DFT results

| crystal | space group | system | theory | remark | highest-frequency Γ mode without LO–TO splitting [cm-1] |
|---|---|---|---|---|---|
| Pt2B | P63/mmc, no. 194 | applied [0001]–[11-20] shear of +1.12% | HSE | without LO-TO splitting | 539 |